Calculated properties

Compound  Space group  Theory  Result
CoGe2  Fm-3m  r²SCAN  spin polarization P of the electric current (P < 0 for minority spin) 0.00 %; smallest principal plasma frequency 5.73 eV; highest Drude plasma frequency along any direction 5.73 eV; resistivity–mean free path product 10.1 10⁻¹⁶ Ω m²; best-axis ρλ product 10.1 10⁻¹⁶ Ω m²; highest ρλ among the transport axes 10.1 10⁻¹⁶ Ω m²
LiAu2Sn  Fm-3m  r²SCAN  spin polarization P of the electric current (P < 0 for minority spin) 0.00 %; smallest principal plasma frequency 7.01 eV; highest Drude plasma frequency along any direction 7.01 eV; resistivity–mean free path product 11.4 10⁻¹⁶ Ω m²; best-axis ρλ product 11.4 10⁻¹⁶ Ω m²; highest ρλ among the transport axes 11.4 10⁻¹⁶ Ω m²
Au3Sn  Pm-3m  r²SCAN  spin polarization P of the electric current (P < 0 for minority spin) 0.00 %; smallest principal plasma frequency 7.28 eV; highest Drude plasma frequency along any direction 7.28 eV; resistivity–mean free path product 10.3 10⁻¹⁶ Ω m²; best-axis ρλ product 10.3 10⁻¹⁶ Ω m²; highest ρλ among the transport axes 10.3 10⁻¹⁶ Ω m²
Pd2CuBe3  P4/mmm  r²SCAN  spin polarization P of the electric current (P < 0 for minority spin) 0.00 %; smallest principal plasma frequency 7.06 eV; highest Drude plasma frequency along any direction 7.69 eV; resistivity–mean free path product 9.1 10⁻¹⁶ Ω m²; best-axis ρλ product 8.0 10⁻¹⁶ Ω m²; highest ρλ among the transport axes 9.8 10⁻¹⁶ Ω m²
PtAu4  I4/m  r²SCAN  spin polarization P of the electric current (P < 0 for minority spin) 0.00 %; smallest principal plasma frequency 7.07 eV; highest Drude plasma frequency along any direction 7.29 eV; resistivity–mean free path product 10.2 10⁻¹⁶ Ω m²; best-axis ρλ product 10.0 10⁻¹⁶ Ω m²; highest ρλ among the transport axes 10.7 10⁻¹⁶ Ω m²
CoScI  F-43m  r²SCAN  spin polarization P of the electric current (P < 0 for minority spin) 48 %; smallest principal plasma frequency 3.72 eV; highest Drude plasma frequency along any direction 3.72 eV; resistivity–mean free path product 13.5 10⁻¹⁶ Ω m²; best-axis ρλ product 13.5 10⁻¹⁶ Ω m²; highest ρλ among the transport axes 13.5 10⁻¹⁶ Ω m²
Zr2AlN MAX phase  -  r²SCAN  spin polarization P of the electric current (P < 0 for minority spin) 0.00 %; smallest principal plasma frequency 3.77 eV; highest Drude plasma frequency along any direction 4.27 eV; resistivity–mean free path product 16.1 10⁻¹⁶ Ω m²; best-axis ρλ product 15.8 10⁻¹⁶ Ω m²; highest ρλ among the transport axes 16.6 10⁻¹⁶ Ω m²
Ir2B3  P63/mmc  r²SCAN  spin polarization P of the electric current (P < 0 for minority spin) 0.00 %; smallest principal plasma frequency 2.16 eV; highest Drude plasma frequency along any direction 5.55 eV; resistivity–mean free path product 14.8 10⁻¹⁶ Ω m²; best-axis ρλ product 10.7 10⁻¹⁶ Ω m²; highest ρλ among the transport axes 62.3 10⁻¹⁶ Ω m²
L21 AgAuZn2  -  r²SCAN  spin polarization P of the electric current (P < 0 for minority spin) 0.00 %; smallest principal plasma frequency 9.28 eV; highest Drude plasma frequency along any direction 9.28 eV; resistivity–mean free path product 8.5 10⁻¹⁶ Ω m²; best-axis ρλ product 8.5 10⁻¹⁶ Ω m²; highest ρλ among the transport axes 8.5 10⁻¹⁶ Ω m²
HgCdGa  I4mm  r2SCAN+rVV10  spin polarization P of the electric current (P < 0 for minority spin) 0.00 %; rms Fermi velocity 11.89 10⁵ m/s; smallest principal plasma frequency 7.09 eV; resistivity–mean free path product 9.8 10⁻¹⁶ Ω m²; best-axis ρλ product 9.5 10⁻¹⁶ Ω m²; highest ρλ among the transport axes 10.6 10⁻¹⁶ Ω m²
Ta5CN4  Amm2  r²SCAN  spin polarization P of the electric current (P < 0 for minority spin) 0.00 %; smallest principal plasma frequency 2.49 eV; highest Drude plasma frequency along any direction 4.15 eV; resistivity–mean free path product 16.6 10⁻¹⁶ Ω m²; best-axis ρλ product 11.9 10⁻¹⁶ Ω m²; highest ρλ among the transport axes 26.6 10⁻¹⁶ Ω m²
CdIn3Sn2  P4/mmm  r²SCAN  spin polarization P of the electric current (P < 0 for minority spin) 0.00 %; smallest principal plasma frequency 7.52 eV; highest Drude plasma frequency along any direction 8.64 eV; resistivity–mean free path product 9.6 10⁻¹⁶ Ω m²; best-axis ρλ product 8.9 10⁻¹⁶ Ω m²; highest ρλ among the transport axes 11.6 10⁻¹⁶ Ω m²
ε-Cu3Sn  Pmmn  r2SCAN+rVV10  spin polarization P of the electric current (P < 0 for minority spin) 0.00 %; rms Fermi velocity 11.00 10⁵ m/s; smallest principal plasma frequency 7.28 eV; resistivity–mean free path product 9.8 10⁻¹⁶ Ω m²; best-axis ρλ product 9.4 10⁻¹⁶ Ω m²; highest ρλ among the transport axes 10.5 10⁻¹⁶ Ω m²
MgAlB4  Immm  r²SCAN  spin polarization P of the electric current (P < 0 for minority spin) 0.00 %; smallest principal plasma frequency 6.69 eV; highest Drude plasma frequency along any direction 7.35 eV; resistivity–mean free path product 12.9 10⁻¹⁶ Ω m²; best-axis ρλ product 11.9 10⁻¹⁶ Ω m²; highest ρλ among the transport axes 13.5 10⁻¹⁶ Ω m²
Sc3Zr5N  P3m1  r²SCAN  spin polarization P of the electric current (P < 0 for minority spin) -25 %; smallest principal plasma frequency 1.72 eV; highest Drude plasma frequency along any direction 2.63 eV; resistivity–mean free path product 26.8 10⁻¹⁶ Ω m²; best-axis ρλ product 16.3 10⁻¹⁶ Ω m²; highest ρλ among the transport axes 39.3 10⁻¹⁶ Ω m²
Dy5S7  C2/m  r2SCAN+rVV10  spin polarization P of the electric current (P < 0 for minority spin) 0.00 %; rms Fermi velocity 6.29 10⁵ m/s; smallest principal plasma frequency 0.99 eV; resistivity–mean free path product 63.3 10⁻¹⁶ Ω m²; best-axis ρλ product 28.4 10⁻¹⁶ Ω m²; highest ρλ among the transport axes 280.0 10⁻¹⁶ Ω m²